Calculated properties

Fm-3m Pt(100) on Fd-3m Co3O4(100)
functional: r2SCAN+rVV10
smallest cross-interface atomic separation: 1.96 Å
dipole-induced potential shift at the interface: 0.193 eV

face-centered cubic Au(111)/rhombohedral RbNdS2(10-14) interface
functional: r2SCAN+rVV10
smallest cross-interface atomic separation: 2.56 Å
dipole-induced potential shift at the interface: 1.70 eV

I-4 Ni3P(100) on P-4m2 AlInP2(100) [zincblende (110)]
functional: r2SCAN+rVV10
smallest cross-interface atomic separation: 2.14 Å
dipole-induced potential shift at the interface: -0.160 eV

L12 VRh3(100)/orthorhombic Sb2S3(100) interface
functional: r2SCAN+rVV10
smallest cross-interface atomic separation: 2.27 Å
dipole-induced potential shift at the interface: -0.414 eV

B1 MgO(100)/cubic ZnAl2O4(100) interface
functional: r2SCAN+rVV10
smallest cross-interface atomic separation: 1.84 Å

cubic CoSi(111)/cubic K2Se(111) interface
functional: r2SCAN+rVV10
smallest cross-interface atomic separation: 2.34 Å
dipole-induced potential shift at the interface: 2.92 eV

tetragonal MnPd(101)/tetragonal La2Pd2O5(110) interface
functional: r2SCAN+rVV10
smallest cross-interface atomic separation: 1.96 Å
dipole-induced potential shift at the interface: 3.90 eV

hexagonal ZrB2(10-11)/rhombohedral Bi4Te3(10-11) interface
functional: r2SCAN+rVV10
smallest cross-interface atomic separation: 2.25 Å
dipole-induced potential shift at the interface: -0.405 eV

α-Al(111)/InSe(0001) [P63/mmc] interface, lattice match 2
functional: r2SCAN+rVV10
smallest cross-interface atomic separation: 2.93 Å
dipole-induced potential shift at the interface: -0.324 eV

P4/mmm FePt(100) on P42/nmc HfO2(001)
functional: r2SCAN+rVV10
smallest cross-interface atomic separation: 1.98 Å
dipole-induced potential shift at the interface: -0.587 eV

cubic ThN(111)/orthorhombic PbO(100) interface
functional: r2SCAN+rVV10
smallest cross-interface atomic separation: 2.35 Å
dipole-induced potential shift at the interface: 0.951 eV

face-centered cubic Au(100)/tetragonal Ba2PbO4(001) interface
functional: r2SCAN+rVV10
smallest cross-interface atomic separation: 2.21 Å
dipole-induced potential shift at the interface: 2.50 eV

trigonal PtSe2(0001)/cubic BN(110) interface
functional: r2SCAN+rVV10
smallest cross-interface atomic separation: 3.34 Å
dipole-induced potential shift at the interface: 0.145 eV

α-Al(110)/columbite-type CaNb2O6(100) interface
functional: r2SCAN+rVV10
smallest cross-interface atomic separation: 3.16 Å
dipole-induced potential shift at the interface: 1.42 eV

I41/amd Mo2N(001) on F-43m CdS(100)
functional: r2SCAN+rVV10
smallest cross-interface atomic separation: 2.55 Å
dipole-induced potential shift at the interface: -2.37 eV

cubic SrTl(100)/chalcopyrite-type CuPN2(110) interface, lattice match 3
functional: r2SCAN+rVV10
smallest cross-interface atomic separation: 2.40 Å
dipole-induced potential shift at the interface: -2.63 eV